Computed values

Calculations on Bi_4 on hydroxylated monoclinic HfO2(-111), terminal OH density 2.3 nm⁻², bridging OH density 2.3 nm⁻² (lowest total energy among the structures sampled, no cluster-surface reaction) with r2SCAN+rVV10 (remark: this method missed its lab check) yield an energy per atom to break the cluster up completely into isolated adatoms on the surface of 1.53 eV, an adatom detachment energy (one atom, final state an isolated adatom) of 2.50 eV, a per-atom atomisation energy of the adsorbed cluster into gas-phase atoms, leaving the clean slab of 2.20 eV and a binding energy relative to separate adsorbed clusters of 2 and 2 atoms (positive if bound) of 2.08 eV.